Formula & Space group & Case & Method & Remark & Result \\
\hline
reaction WOCl$_{4}$(OH$_{2}$)(g) → WOCl$_{3}$(OH$_{2}$)(g) + Cl(g) & - & - & B2GP-PLYP-D3(BJ)//ωB97X-D3(BJ) & not checked against measurements & bond dissociation energy at 0 K 2.74 eV \\
AlAs & - & bromine substitutional on arsenic & DD-RSH-CAM & a charge may not be stable & emission width at 300 K (hole capture at charge +1) 0.38 eV \\
third transition state for Si–N bond breaking in aqueous silicon nitride etching by H2O with the aid of H$_{2}$SO$_{4}$ (cluster model Si(NH$_{2}$)$_{3}$-NH$_{2}$) & - & 3 further explicit waters, etchant at 1 mol/L, its parts already together, associative path; at this point: 2 H transfers & ωB97M-V/SMD//B3LYP-D4 & - & Si-N Wiberg bond order (bond to the leaving group) 0.45; intrinsic atomic orbital charge on the central Si 1.75 e; intrinsic atomic orbital charge on the leaving N -0.77 e \\
amorphous 1:1:2 indium-gallium-zinc oxide & - & hydroxyl's H at interstitial H (charge +1) & LAK on r²SCAN geometries & such values missed their lab check, which had only other elements; a learned potential made the glass; some sites include a lasting rearrangement of the glass & size of the quadrupole coupling C_Q of ²H (mean over 23 sites) 0.244 MHz; size of the quadrupole coupling C_Q of ²H (lowest of 23 sites) 0.151 MHz; size of the quadrupole coupling C_Q of ²H (highest of 23 sites) 0.308 MHz; scatter (1σ) of the size of the quadrupole coupling C_Q of ²H (over 23 sites) 0.046 MHz; size of the quadrupole coupling C_Q of ²H (mean over the 4 sites where its O is bonded to 1 Ga and 1 Zn) 0.242 MHz; size of the quadrupole coupling C_Q of ²H (mean over the 5 sites where its O is bonded to 2 In and 1 Zn) 0.245 MHz \\
single-layer MoS$_{2}$ sheet with 5.7 sulfur atoms removed per square nanometer and 2 O put in place of each & - & removal of one surface atom as SO2(g), 1.40 nm² cell & HSE06//r²SCAN+rVV10 & not checked against measurements; a rebuilt layer, which a real surface needn't reach; an upper bound & removal energy (at the easiest site found, with any ligands taken from the surface) 1.88 eV \\
a single W adatom on bare θ-TaN(0001), ending in Ta & - & - & r²SCAN+rVV10 & this method missed its lab check on metal adatoms; the program warned about an electronic state; the slab's magnetism may be an artefact & adsorption energy from the free atom (negative if bound) -6.482 eV \\
O-site N in amorphous In-Ga mixed oxide ([In]:[Ga] = 3:1) & - & at an O site originally bonded to In at 2.13 Å, In at 2.21 Å, In at 2.31 Å, In at 2.64 Å, Fermi level at the conduction band minimum, against ½N2 and ½O2 & r2SCAN meta-GGA & a learned potential made the glass; not checked against measurements, and a related check on crystals missed; a single hole may be bound too weakly; one site in one model & formation energy (charge 0) 4.59 eV \\
tetragonal P42/nmc HfO$_{2}$ with Mg substituting 3.12% of the cation sites and charge-compensating vacancies on 1.56% of the O sites & - & clamped to the polar phase's (111) plane at -3% biaxial strain, in its own lowest orientation, one quasi-random Hf31MgO63 cell & DFT-LDA & not checked against measurements; the tetragonal cell is distorted, and is tetragonal only on average & shortest edge of the pseudocubic cell 5.063 Å; middle edge of the pseudocubic cell 5.068 Å; longest edge of the pseudocubic cell 5.175 Å \\
Mn substituting for Al at the Σ5 (310)[001] symmetric tilt grain boundary in θ-CuAl$_{2}$ & - & one solute atom per 0.91 nm² & DFT (PBEsol) & not checked against measurements & Rice-Wang change in the work of separation per solute atom (negative if embrittling) (solute at its most stable site on either fracture surface) 0.15 eV \\
bare Ru(0001) & - & reaction HfCl4 → HfCl3* + Cl* at a full inhibitor layer of 1,2,4-triazole (bound by triazole → C2H3N3*; 3.8 per nm²), 1.57 nm² cell & optB88-vdW//r²SCAN+rVV10 & not checked against measurements; an unconfirmed saddle; the inhibitors move aside, over an unknown barrier & transition-state energy (relative to the separated reactants) -1.55 eV; activation barrier (from the adsorbed state) 0.79 eV; shift of the transition-state energy by the inhibitor (inhibited less uninhibited surface, each at its best site) 0.69 eV \\
gaseous AuI2⁻ & - & singlet, anion of: gold diiodide & ωB97X-D3(BJ) & - & Hirshfeld charge on the Au atom -0.03 e; Hirshfeld charge on each I atom -0.48 e \\
an isolated pair of neutral Sb and Te atoms & - & lowest electronic state found, classical scattering by the repulsive part of the potential, by centre-of-mass energy & scalar-relativistic ωB97M-V & not checked against measurements & momentum-transfer cross section (at 100 eV) 5.81 Å²; momentum-transfer cross section (at 300 eV) 3.74 Å²; momentum-transfer cross section (at 1000 eV) 2.13 Å²; momentum-transfer cross section (at 3000 eV) 1.13 Å² \\
gas-phase reaction MnF → Mn + F & - & - & a collision-limit estimate on ωB97M(2)//PBE0-D3(BJ) & not checked against measurements & log10 of an upper bound on the high-pressure rate constant in s⁻¹ (200 °C) -34.9; log10 of an upper bound on the high-pressure rate constant in s⁻¹ (300 °C) -26.2; log10 of an upper bound on the high-pressure rate constant in s⁻¹ (400 °C) -20.1 \\
Ta segregated at the fcc Ir Σ5 (210)[001] symmetric tilt GB & - & substituting for Ir, 6.05 solute atoms per nm² & LAK + Landauer transport & the same calculation in r2SCAN missed its lab check on pure metals' clean boundaries; may not be converged & specific resistance added to the clean boundary's 0.769 fΩ m²; specific resistance 1.25 fΩ m²; mean electron reflection probability 71.7 %; Landauer conductance per area 0.5717 ×10¹⁵ S/m² \\
gas-phase dissociation Ga(NEtMe)3 → Ga(NEtMe)2 + NEtMe & - & - & r²SCAN-D4//ωB97X-D3(BJ) & not checked against measurements & bond dissociation energy at 0 K 2.80 eV \\
Zn/Si co-substituted wurtzite GaN with cation-site fractions of 12.5% Zn and 12.5% Si & - & stress-free, one quasi-random Ga36Zn6Si6N48 cell, uniform polarization reversal through the layered hexagonal structure & r2SCAN meta-GGA & not checked against measurements & switching barrier 471.0 meV per formula unit; energy of the reversed state relative to the start, with the dopants left in place 1.1 meV per formula unit; spontaneous polarization (half the charge switched along c) 135.7 μC/cm² \\
gas-phase reaction Al(CH3CH(CH3)O)(N(CH3)2)2 → AlH(CH3CH(CH3)O)(N(CH3)2) + CH3NCH2 & - & - & ωB97M-V//PBE0-D3(BJ) & not checked against measurements & reaction enthalpy at 298 K 164.7 kJ/mol \\
polar orthorhombic (Pca21) HfO2 with Ce on 25% of the cation sites & - & stress-free, one quasi-random Hf24Ce8O64 cell, uniform polarization reversal with oxygen crossing the cation planes, through Pbcm & DFT (PBEsol) & the same calculation in r2SCAN+rVV10 missed its lab check; real films switch at far lower fields & intrinsic coercive field from the path's steepest slope (forward) 15.2 MV/cm; intrinsic coercive field from the path's steepest slope (backward) 14.8 MV/cm \\
self-trapped holes (a peroxide at charge +2) in amorphous In-Ga oxide (In:Ga = 1:2) & - & on atoms within a few Å of an O site at the top of the valence band, originally bonded to Ga at 1.80 Å, In at 2.13 Å, In at 2.20 Å & HISS & a learned potential made the glass; not checked against measurements, and a related check on crystals missed; a single hole may be bound too weakly; one site in one model & transition level below conduction band (+2/+1) 1.84 eV; transition level below conduction band (+1/0) 2.56 eV; transition level above valence band (+2/+1) 2.04 eV; transition level above valence band (+1/0) 1.31 eV \\
SiF2I2 adsorbed on Ru/Si-terminated CsCl-type RuSi(110) & - & - & optB88-vdW//rev-vdW-DF2 & the same calculation in rev-vdW-DF2 missed its lab check; an adsorbed state has a lower form, perhaps behind a barrier & adsorption energy (negative if bound) -0.86 eV; formation energy (against HF(g), SiH4(g), HI(g) and H2(g)) -4.76 eV \\
cyclo[CH(SiH3)CHCHCHCH] adsorbed on Co/Si-terminated CoSi(100) & - & - & rev-vdW-DF2 & this method missed its lab check on binding energies; some starts fell apart, so it may be short-lived & harmonic free energy of adsorption at 10 Pa (200 °C) -0.71 eV; harmonic free energy of adsorption at 10 Pa (300 °C) -0.42 eV; harmonic free energy of adsorption at 10 Pa (400 °C) -0.13 eV \\
TiN & Fm-3m & under a constant hydrostatic pressure of 4 GPa, in tension along [111], other stresses relaxed, stress and strain counted from the hydrostatic state & r2SCAN meta-GGA & - & strain enthalpy (at 1% tensile strain) 1.4 meV/atom; strain enthalpy (at 2.5% tensile strain) 8.4 meV/atom; strain enthalpy (at 5% tensile strain) 33.0 meV/atom; strain enthalpy (at 7.5% tensile strain) 72.8 meV/atom; strain enthalpy (at 10% tensile strain) 126.9 meV/atom; strain enthalpy (at 12.5% tensile strain) 194.6 meV/atom \\
W$_{5}$Si$_{3}$ & I4/mcm, tetragonal & migration of a lattice W atom into a neighboring V_W site, 3.02 Å jump with fractional vector 0.08, 0.28, -0.25, from the 16k W site to the 4b W site & RPBE & not checked against measurements & energy barrier 3.63 eV; energy barrier of the reverse jump 2.84 eV \\
wurtzite GaN alloyed with Lu at 8.33% of the cation sites & - & (0001) film at +2% biaxial strain, one quasi-random Ga44Lu4N48 cell & DFT (PBEsol) & not checked against measurements & longitudinal sound speed along c at open circuit 6.91 km/s \\
AlClF$_{2}$ on Al/Co-terminated CoAl(110) & - & - & detailed balance with unit sticking on r²SCAN+rVV10//rev-vdW-DF2 & the same calculation in rev-vdW-DF2 missed its lab check on binding energies; the slab's lower magnetic state isn't used & log10 of the desorption rate constant in s⁻¹ (200 °C) -6.4; log10 of the desorption rate constant in s⁻¹ (300 °C) -2.3; log10 of the desorption rate constant in s⁻¹ (400 °C) 0.5 \\
atomic chlorine on the bare Re(0001) surface & - & coverage 0.95 per nm² & r²SCAN+rVV10 & - & shortest bond from adsorbate Cl to surface Re 2.50 Å \\
bond scission in Mo(NH$_{3}$)Cl$_{3}$* to give MoCl$_{3}$* and NH$_{3}$* on a β-Mo$_{2}$N(001) slab terminated by Mo and N atoms & - & - & optB88-vdW//rev-vdW-DF2 & the same calculation in rev-vdW-DF2 missed its lab check; the barrier may be far too high, as the path may not begin at the reactant's lowest pose & activation barrier from the adsorbed reactant 0.83 eV \\
the reaction SiH3SiH2SiH2* → SiH3SiH2* + SiH2* on Si-terminated CoSi2(111) & - & - & harmonic transition-state theory on optB88-vdW//rev-vdW-DF2 & the same calculation in rev-vdW-DF2 missed its lab check on barriers; a pose with a barely broken bond is lower & log10 of the forward rate constant in s⁻¹ (200 °C) 9.2; log10 of the forward rate constant in s⁻¹ (300 °C) 9.7; log10 of the forward rate constant in s⁻¹ (400 °C) 10.1 \\
neutral Na atom interacting with a neutral Y atom in vacuum & - & lowest electronic state found, classical scattering by the repulsive part of the potential, by centre-of-mass energy & scalar-relativistic CCSD(T) & not checked against measurements & momentum-transfer cross section (at 100 eV) 3.48 Å²; momentum-transfer cross section (at 300 eV) 1.90 Å²; momentum-transfer cross section (at 1000 eV) 0.942 Å²; momentum-transfer cross section (at 3000 eV) 0.429 Å² \\
AsH$_{3}$ adsorbed on CH$_{3}$-terminated Si(111), with one CH$_{3}$ on each top Si atom & - & coverage 0.87 per nm², intact & r²SCAN+rVV10 & - & deformation energy of the surface 0.00 eV; deformation energy of the adsorbate 0.00 eV; interaction energy of the deformed adsorbate and surface -0.15 eV; nonlocal dispersion term of the adsorption energy -0.10 eV; zero-point energy change on adsorption 0.02 eV; highest harmonic wavenumber of the adsorbate 2197 cm-1 \\
gas-phase reaction Y(MeCp)3 + H2O → Y(MeCp)2(OH) + MeCpH & - & - & transition-state theory on PBE0-D3(BJ) & not checked against measurements; the saddle lies below the separated products; the barrier from the reactants' complex may be much higher & log10 of the rate per molecule in s⁻¹ under 100 Pa of the co-reactant (200 °C) 2.5; log10 of the rate per molecule in s⁻¹ under 100 Pa of the co-reactant (300 °C) 2.6; log10 of the rate per molecule in s⁻¹ under 100 Pa of the co-reactant (400 °C) 2.7 \\
amorphous hydrogenated silicon carbonitride (a-SiCN:H) containing 39 at.% hydrogen (Si$_{36}$N$_{22}$C$_{28}$H$_{54}$ model) & - & reaction Si-N + HBr → Si-Br + H-N of one molecule with one Si-N bond, at one 1.77 Å bond picked for a low transition state, with the attacked Si bonded to 1 H, 1 N and 2 C, and the leaving N to 1 H and 2 Si at angles of 114° and 121° to the bond & PBE0-D3(BJ) on r²SCAN+rVV10 geometries & the same calculation in r2SCAN+rVV10 missed its lab check on reaction energies; the glass is a bond-switching model & reaction energy (from the free gas and the empty glass, negative if favourable) -1.73 eV \\